DFT results

We ran r2SCAN on ZnAl₃GeN₅ (P1) and found that its ε∞ is 4.74, its lowest Γ-point optical vibrational wavenumber is 193 cm⁻¹, its frequency of the highest optical mode at the Γ point (LO–TO splitting included) is 877 cm⁻¹ and its mean infrared-active phonon frequency is 569 cm⁻¹.

We ran r2SCAN on Sr₄BeSi₃B₂O₁₄ (P1) and found that its ε∞ is 2.91, its lowest Γ-point optical vibrational wavenumber is 80 cm⁻¹ and its frequency of the highest optical mode at the Γ point (LO–TO splitting included) is 1209 cm⁻¹.

We ran PBE0 on KScTi₂O₆ (R3̄) and found that its ε∞ is 3.30, its lowest Γ-point optical vibrational wavenumber is 80 cm⁻¹ and its frequency of the highest optical mode at the Γ point (LO–TO splitting included) is 770 cm⁻¹.

We ran r2SCAN on LiCl (P63mc) and found that its ε∞ is 2.39, its lowest Γ-point optical vibrational wavenumber is 75 cm⁻¹, its frequency of the highest optical mode at the Γ point (LO–TO splitting included) is 445 cm⁻¹ and its mean infrared-active phonon frequency is 323 cm⁻¹. In experiments on LiCl (rocksalt, Fm-3m), the electronic permittivity is 2.7 (long-wavelength electronic).

We ran HSE06 on ordered Hf₀.₃Ti₀.₇O₂ (P2₁/c) and found that its ε∞ is 5.29, its lowest Γ-point optical vibrational wavenumber is -49 cm⁻¹ and its frequency of the highest optical mode at the Γ point (LO–TO splitting included) is 823 cm⁻¹.

We ran r2SCAN on Li₂CaSn₂Te₄ (R3̄m) and found that its ε∞ is 10.41.

We ran r2SCAN on Tl₅TiF₉ (Pmc2₁) and found that its ε∞ is 3.39, its lowest Γ-point optical vibrational wavenumber is 20 cm⁻¹, its frequency of the highest optical mode at the Γ point (LO–TO splitting included) is 606 cm⁻¹ and its mean infrared-active phonon frequency is 55 cm⁻¹.

When PKU-5 (Al4B6O15) is calculated with r2SCAN, the ε∞ is 2.58, the lowest Γ-point optical vibrational wavenumber is 172 cm⁻¹ and the frequency of the highest optical mode at the Γ point (LO–TO splitting included) is 1499 cm⁻¹.

We ran r2SCAN on TiTa₂O₄N₂ (P4₂/mnm) and found that its ε∞ is 8.11, its frequency of the lowest-lying optical mode is -34 cm⁻¹, its frequency of the highest optical mode at the Γ point (LO–TO splitting included) is 911 cm⁻¹, its maximum principal refractive index n_max is 2.88 and its largest principal value of Z*(Ta) is 8.82 e.

We ran HSE06, on the structure from r²SCAN+rVV10 on Mg₄MnTe₄S (I4̄) and found that its ε∞ is 5.01.

We ran r²SCANh on BaGa₂O₄ (barium gallate) (P3̄1m) and found that its ε∞ is 3.12, its lowest Γ-point optical vibrational wavenumber is -44 cm⁻¹ and its frequency of the highest optical mode at the Γ point (LO–TO splitting included) is 913 cm⁻¹.

When ordered Mg₀.₅Zn₀.₅O (Pmc2₁) is calculated with r2SCAN, the ε∞ is 3.39, the lowest Γ-point optical vibrational wavenumber is 99 cm⁻¹, the frequency of the highest optical mode at the Γ point (LO–TO splitting included) is 671 cm⁻¹ and the mean infrared-active phonon frequency is 421 cm⁻¹.

We ran r2SCAN on TlBaTiNbO₆ (R3m) and found that its ε∞ is 5.74, its lowest Γ-point optical vibrational wavenumber is 92 cm⁻¹, its frequency of the highest optical mode at the Γ point (LO–TO splitting included) is 820 cm⁻¹ and its mean infrared-active phonon frequency is 202 cm⁻¹.

When FeAsO₄ (ferric arsenate) (Cmmm) is calculated with HSE06, on the structure from r²SCAN+U, the ε∞ is 4.83.

When LiGe₃N₄ (Pbca) is calculated with r2SCAN, the ε∞ is 5.13.

When anti-Ruddlesden-Popper Sr₄Sb₂O is calculated with r²SCANh, the ε∞ is 6.81, the lowest Γ-point optical vibrational wavenumber is -29 cm⁻¹ and the frequency of the highest optical mode at the Γ point (LO–TO splitting included) is 343 cm⁻¹.

When Hg₂GaSCl₂ (C2/m) is calculated with HSEsol, the ε∞ is 4.47, the lowest Γ-point optical vibrational wavenumber is 18 cm⁻¹ and the frequency of the highest optical mode at the Γ point (LO–TO splitting included) is 386 cm⁻¹.

We ran r²SCANh on Ti₇SiO₁₆ (R32) and found that its ε∞ is 6.28, its lowest Γ-point optical vibrational wavenumber is 78 cm⁻¹ and its frequency of the highest optical mode at the Γ point (LO–TO splitting included) is 832 cm⁻¹.

We ran HSEsol on CdAlSiAs₃ (Cc) and found that its ε∞ is 9.62, its lowest Γ-point optical vibrational wavenumber is 51 cm⁻¹ and its frequency of the highest optical mode at the Γ point (LO–TO splitting included) is 427 cm⁻¹.

We ran r²SCANh on TiGeWO₆ (Cc) and found that its ε∞ is 5.91, its lowest Γ-point optical vibrational wavenumber is 79 cm⁻¹ and its frequency of the highest optical mode at the Γ point (LO–TO splitting included) is 1002 cm⁻¹.

We ran PBE0 on ZnHfF₆ (Fm3̄m) and found that its ε∞ is 1.99, its lowest Γ-point optical vibrational wavenumber is 16 cm⁻¹ and its frequency of the highest optical mode at the Γ point (LO–TO splitting included) is 670 cm⁻¹.

When RbBaTiTaO₆ (R3m) is calculated with r2SCAN, the ε∞ is 5.02, the lowest Γ-point optical vibrational wavenumber is 134 cm⁻¹, the frequency of the highest optical mode at the Γ point (LO–TO splitting included) is 832 cm⁻¹ and the mean infrared-active phonon frequency is 200 cm⁻¹.

We ran r2SCAN on BiAsO₃ (P2₁/c) and found that its ε∞ is 5.02.

We ran HSE06 on ordered LaIn₀.₂₅Al₀.₇₅N₂ (P3₁21) and found that its ε∞ is 6.00, its lowest Γ-point optical vibrational wavenumber is 65 cm⁻¹ and its frequency of the highest optical mode at the Γ point (LO–TO splitting included) is 816 cm⁻¹.